Simulation summary

TiHfN (Cmmm); MACE-MPA-0 (machine-learned potential); G_VRH: 110.0 GPa; Young's modulus (Voigt–Reuss–Hill average): 280.9 GPa
Al4Ag3 (R3m); MACE-MPA-0 (machine-learned potential); G_VRH: 26.78 GPa; Young's modulus (Voigt–Reuss–Hill average): 72.29 GPa; C11: 107.2 GPa; C12: 62.72 GPa; C13: 61.21 GPa; C33: 142.4 GPa
TiScCN (R3m); PET-OMAD-S (machine-learned potential); G_VRH: 164.9 GPa; Young's modulus (Voigt–Reuss–Hill average): 393.7 GPa; C11: 425.7 GPa; C12: 104.5 GPa; C13: 108.2 GPa; C33: 433.4 GPa
cubic InN; PBE (remark: doubtful); G_VRH: 46.98 GPa; Young's modulus (Voigt–Reuss–Hill average): 124.8 GPa; C11: 154.5 GPa; C12: 104.6 GPa; C44: 71.60 GPa; Poisson's ratio (Hill): 0.328